Computed values

crystal; symmetry; case; functional; computed occupied-unoccupied gap [eV]
Y3In3ZrTe8; R-3m; hafnium replacing yttrium, 1 out of 6; r2SCAN+D3(BJ); 0.000
In4Ga4As7Sb; Pm; lead replacing indium (site 4 of 4), 1 out of 8; HSE06; 0.000